{"formula": "hexagonal close-packed technetium (10-10)", "case": "9.4 Å thick layer", "xc": "DFT (PBEsol)", "average DOS within approximately ±0.2 eV of the Fermi level [states/eV per atom]": 1.038}